DFT results

- RuPdGa₂ in #123, (110) slab, 6.5 Å slab: r²SCAN+SOC density of states within about 0.2 eV of the Fermi level 0.474 states/eV per atom
- Zr₂TiN in #194, (112̄0) slab, 4.8 Å slab: DFT-r2SCAN work function 3.19 eV
- HfZr₃Sb₂P₂ in #8: rev-vdW-DF2 density of states within about 0.4 eV of the Fermi level 0.311 states/eV per atom
- MgB₂F₈ in #12, neutral v_B, vs. pure elements, 33 atoms/cell: optB88-vdW (remark: doubtful: it includes the strain energy of another functional's geometry) formation energy 13.12 eV
- NiGe in #191: DFT-r2SCAN density of states within about 0.2 eV of the Fermi level 0.599 states/eV per atom
- CaHg₂ in #191, neutral v_Ca, 36-atom supercell: DFT-r2SCAN density of states within about 0.4 eV of the Fermi level 0.468 states/eV per atom
- Ti₂NbZn₃ in #123, (110) slab, 7.9 Å slab: DFT-r2SCAN density of states within about 0.2 eV of the Fermi level 1.067 states/eV per atom
- RhNiCu₆ in #123, Ag_Cu (next to 8 Cu and 4 Rh), site fraction 1/24: DFT-HSE06 density of states within about 0.4 eV of the Fermi level 0.402 states/eV per atom
- Nb₂Mn₃Pd in #194, Ag_Pd, site fraction 1/6: TM (remark: doubtful: the average over energy may be far from the value at the Fermi level itself, and can even change the other way) density of states within about 0.4 eV of the Fermi level 0.954 states/eV per atom
- Sc4S in R-3m: DFT-r2SCAN lattice constant a 3.435 Å, lattice constant c 33.52 Å
- CuPt-ordered InP₀.₅As₀.₅, (112̄0) slab, 4.2 Å slab: HSE06@PBE calculated band gap 2.29 eV
- WFeIr₂ in #139, (100) slab, 7.7 Å slab: mBEEF (remark: doubtful: it includes the strain energy of another functional's geometry) surface energy 3.37 J/m²
- Ti₅Co₃ in #123, Mg_Ti (site 1 of 3), site fraction 1/20: DFT-r2SCAN (remark: doubtful) density of states within about 0.4 eV of the Fermi level 0.762 states/eV per atom, spin polarisation near the Fermi level 15.20 %, net spin moment of the cell 6.584 μB, largest spin moment on one atom 1.268 μB
- InSnBi in #216, (110) slab, 12.9 Å slab: PET-OMat-S (machine-learned potential) surface energy 0.23 J/m²
- In₂Al₂N₃P in #156: r²SCAN+SOC (remark: doubtful: it includes the strain energy of another functional's geometry) formation energy -0.55 eV per atom
- MgLa₂O₄ in #64: DFT-r2SCAN lattice constant a 5.510 Å, lattice constant b 12.47 Å, lattice constant c 5.600 Å
- Zn₇S₂Te₅ in #160, neutral Te_Zn (site 7 of 7), vs. pure elements, 42 atoms/cell: DFT-r2SCAN formation energy 2.27 eV
- TiAlBr₆ in #148: r²SCAN-L density of states within about 0.4 eV of the Fermi level 0.348 states/eV per atom, spin polarisation near the Fermi level 99.79 %, largest spin moment on one atom 0.892 μB
- SrCaRu₂Pb₄O₁₂ in #2: SevenNet-l3i5 (machine-learned potential) formation energy -1.39 eV per atom
- ordered Ta₀.₈Nb₀.₂W in #123, (110) slab, 9.1 Å slab: DFT-PBEsol work function 4.81 eV
- Ti₃MoGa₂ in #123, In_Ga, site fraction 1/8: DFT (LDA) density of states within about 0.4 eV of the Fermi level 0.740 states/eV per atom
- Fe₅Pt in #166: DFT-PBEsol (remark: not the ground state) elastic constant C44 28.09 GPa, largest spin moment on one atom 2.882 μB
- Co₂Pt₃Ni₄ in #12, neutral v_Pt (next to 3 Co, 7 Ni and 2 Pt), 36-atom supercell: DFT-PBEsol density of states within about 0.4 eV of the Fermi level 1.254 states/eV per atom, spin polarisation near the Fermi level -53.37 %, net spin moment of the cell 29.53 μB, largest spin moment on one atom 1.929 μB
- Ni₄AgIn in #216: BEEF-vdW (remark: not the ground state; doubtful) density of states within about 0.4 eV of the Fermi level 0.998 states/eV per atom
- La5RuSe4 in I4/m: DFT-PBEsol formation energy -1.60 eV per atom
- Nb₄MoS₁₀ in #160, neutral v_S (site 1 of 10), vs. pure elements, 45 atoms/cell: rVV10 formation energy 2.42 eV
- Al₄NPAs₂ in #121: GFN1-xTB (tight binding) elastic Debye temperature 392.2 K
- In₃Te₄ in #166, Au_In (site 2 of 2), site fraction 1/12: r²SCAN+D3(BJ) lattice constant a 4.260 Å, lattice constant c 40.63 Å, mean distance from the doped site to its 6 nearest neighbours 2.903 Å, change in volume per atom -1.692 %
- VMn₃Te₈, Cr_Mn in a sheet, site fraction 1/9: DFT-HSE06 (remark: doubtful) net spin moment of the cell 32.05 μB
- PdNi₂ in #164: DFT-HSE06 density of states within about 0.2 eV of the Fermi level 0.310 states/eV per atom, spin polarisation near the Fermi level -27.90 %, largest spin moment on one atom 1.213 μB
- Fe3As in P63/mmc, (0001) surface, 10.5 Å film: BEEF-vdW density of states within about 0.2 eV of the Fermi level 0.667 states/eV per atom, spin polarisation near the Fermi level -17.94 %, largest spin moment on one atom 2.643 μB
- Ca₂CdI₆ in #12: r²SCAN+D3(BJ)-ATM formation energy -1.72 eV per atom